Calculations on free-standing 2H-MoTe2 monolayer with Ag at the Mo site with rev-vdW-DF2 (remark: such values missed their lab check) yield a transition level above valence band (-1/-2) of 1.31 eV, a transition level below conduction band (-1/-2) of -0.20 eV and a transition level relative to the vacuum level (-1/-2) of -3.77 eV.
With HSE06, we obtain for a pair made of a Ga-on-Zn substitution and a N-on-O substitution (GaZn–NO) in zincite (ZnO) (most favourable atomic arrangement for each defect charge) (remark: not checked against measurements) a transition level above valence band (+1/0) of 0.60 eV, a pressure coefficient of the transition level's height above the valence band (+1/0) of -16 meV/GPa and a pressure coefficient of the transition level's depth below the conduction band (+1/0) of 33 meV/GPa.
With HSE06 (relaxed in HSE06), we obtain for O_i in a-Ga-Zn-O (Ga:Zn = 1:5) (at a site where it relaxes in charge state 0 to a peroxide ion, with O–Zn bonds of 1.93 and 2.08 Å on one O and 1.94 and 1.98 Å on the other) (remark: a learned potential made the glass; not checked against measurements, and a related check on crystals missed; one site in one model; includes a lasting rearrangement of the glass; a lower form of another sort isn't counted) a transition level above valence band (-1/-2) of 0.53 eV.
With HSE06 + a hydrogenic model with r2SCAN's band mass, we obtain for a Sc-on-Zn substitution (ScZn) in SnZn2O4 in P4_122, tetragonal (Wyckoff 4a site, 6-fold coordinated by O, mean neighbour distance 2.13 Å) (remark: less sure for a partly filled d or f shell; the host's gap may be too narrow; this method missed its lab check) a transition level above valence band (+1/0) of 3.28 eV and a transition level below conduction band (+1/0) of 0.03 eV.
With DD-r2SCAN, we obtain for Si on Hf's site next to W on Hf's site in monoclinic HfO2 in P21/c (net spin 1 μB at charge +3 and 0 μB at charge +2) (remark: the same atoms are lower as another defect; the host itself traps this carrier about as well) a transition level above valence band (+3/+2) of 0.69 eV and a transition level below conduction band (+3/+2) of 5.89 eV.
With r²SCAN, we obtain for Rh on Mg's site in MgO in Fm-3m (net spin 1 μB at charge 0 and 2 μB at charge -1) (remark: this method missed its lab check) a transition level above valence band (0/-1) of 3.68 eV and a transition level below conduction band (0/-1) of 2.01 eV.
With HISS, we obtain for a Zr self-interstitial (Zr_i) in monoclinic ZrO2 (spin-polarized, total moment 1 μB at charge state +3 and 0 μB at charge state +2) (remark: this method missed its lab check) a transition level above valence band (+3/+2) of 4.41 eV and a transition level below conduction band (+3/+2) of 1.72 eV.
Calculations on a pair made of a La-on-Zr substitution and an O vacancy (LaZr–VO) in ordered Hf0.5Zr0.5O2 in Pc, monoclinic (O site, 1 Hf + 2 Zr neighbours at a mean 2.11 Å, net moment 1 μB at charge -2 and 0 μB at charge -3) with HISS (remark: one charge is never the lowest (negative U); this method missed its lab check) yield a transition level above valence band (-2/-3) of 5.96 eV and a transition level below conduction band (-2/-3) of 0.54 eV.
Calculations on a pair made of an In-on-Sn substitution and an In-on-Sn substitution (InSn–InSn) in cassiterite (SnO2) (most favourable atomic arrangement for each defect charge) with HSEsol (remark: the pair may not be bound; not checked against measurements) yield a transition level above valence band (-1/-2) of 1.08 eV, a pressure coefficient of the transition level's height above the valence band (-1/-2) of 2 meV/GPa and a pressure coefficient of the transition level's depth below the conduction band (-1/-2) of 52 meV/GPa.
Calculations on Ni interstitial in a-Zn2SiO4 (lowest-energy site per supercell, averaged over supercells) with r2SCAN+rVV10 on r2SCAN geometries (remark: not checked against measurements; a learned potential made the glass; charge or spin leaves the guest in some cells) yield a transition level above valence band (+1/0) of 2.32 eV.
Calculations on a pair made of a Sn-on-Si substitution and H at an interstitial site (Sn_Si–H_i) in low quartz (SiO2) (most favourable atomic arrangement for each defect charge) with r²SCAN (remark: not checked against measurements) yield a transition level above valence band (+1/0) of 3.32 eV, a pressure coefficient of the transition level's height above the valence band (+1/0) of 124 meV/GPa and a pressure coefficient of the transition level's depth below the conduction band (+1/0) of -31 meV/GPa.
With DD-RSH-CAM, we obtain for La on Al's site in InAl3As4 in P-43m (an ordered alloy) (remark: not converged with the cell's size; less sure for a partly filled d or f shell; a charge may not be stable) a transition level above valence band (+1/0) of 0.06 eV and a transition level below conduction band (+1/0) of 2.19 eV.
Calculations on a pair made of a substitutional Au atom and Fe at an interstitial site (Au_Si–Fe_i) in diamond cubic Si (most favourable atomic arrangement for each defect charge) with r²SCAN (remark: the spin is unsure) yield a transition level above valence band (0/-1) of 0.62 eV, a pressure coefficient of the transition level's height above the valence band (0/-1) of 3 meV/GPa and a pressure coefficient of the transition level's depth below the conduction band (0/-1) of -20 meV/GPa.
With HSE06, we obtain for a pair made of an As antisite on the Ga site and a Ga vacancy (AsGa–VGa) in zinc-blende GaAs (spin-polarized, total moment 0 μB at charge state -1 and 1 μB at charge state -2) a transition level above valence band (-1/-2) of 1.25 eV and a transition level below conduction band (-1/-2) of 0.10 eV.
With G₀W₀@r2SCAN + r2SCAN+rVV10 relaxation energies, we obtain for P on Mg's site in Mg3CdTe4 in P-43m (an ordered alloy) (remark: spin-orbit coupling matters here, and is left out; a charge may not be stable; the host's gap may be too narrow; not converged with the cell's size; not checked against measurements) a transition level above valence band (+2/+1) of 0.50 eV and a transition level above valence band (-1/-2) of 2.94 eV.
Calculations on a Rh-on-Ga substitution (RhGa) in ordered Ga0.5Al0.5Sb in P-4m2, tetragonal (alloy with ordered site occupancies) with HSE06 (remark: spin-orbit coupling matters here, and is left out; less sure for a partly filled d or f shell; a lower state may be missing) yield a transition level above valence band (+1/0) of 0.22 eV, a transition level below conduction band (+1/0) of 0.88 eV, a transition level above valence band (0/-1) of 0.56 eV and a transition level below conduction band (0/-1) of 0.53 eV.